First-principles data

Q: What does LAK on r2SCAN geometries give for a Zn atom (bonded to 5 O at 1.98 to 2.29 Å) in amorphous mixed oxide of indium, gallium and zinc in the atomic proportions 5:1:6 (melt-quench model no. 3, without defects) (remark: such values missed their lab check; a learned potential made the glass)?
A: The ⁶⁷Zn C_Q is 20.9 MHz.

Task: estimate the HSE06 on r2SCAN geometries result for a Zn atom (bonded to 4 O and 1 H; to 4 O without the defect; 1.77 Å from the defect) at interstitial H (charge -1; as H on metal; nearest metals Zn at 1.6 Å, Zn at 1.8 Å, In at 2.7 Å, In at 2.7 Å and Zn at 3.2 Å) in InGaZnO$_{4}$ in the amorphous phase (remark: such values missed their lab check; a learned potential made the glass; usually not the lowest form at this charge; includes a lasting rearrangement of the glass).
Answer: ⁶⁷Zn C_Q -13.5 MHz

Task: estimate the LAK on r2SCAN geometries result for a Zn atom (bonded to 5 O at 1.94 to 2.35 Å) in amorphous In-Ga-Zn oxide (In:Ga:Zn = 1:2:1) (defect-free, quenched sample 3) (remark: such values missed their lab check; a learned potential made the glass).
Answer: ⁶⁷Zn C_Q -18.3 MHz

Task: estimate the LAK on r2SCAN geometries result for a Zn atom (bonded to 5 O at 2.05 to 2.20 Å) in amorphous In-Ga-Zn oxide (In:Ga:Zn = 2:1:2) (defect-free, quenched sample 2) (remark: such values missed their lab check; a learned potential made the glass).
Answer: ⁶⁷Zn C_Q -18.4 MHz